First-principles data

LaPtSi in I4_1md | DFT-PBEsol | DOS near EF (about ±0.2 eV) 0.662 states/eV per atom
ordered Hf0.5Zr1.5Hg in P4mm | DFT-HSE06 | DOS near EF (about ±0.2 eV) 0.655 states/eV per atom | shear modulus (VRH average) 47.67 GPa | Hill Young's modulus EH 125.3 GPa | C11 174.6 GPa | C12 62.68 GPa | C13 101.2 GPa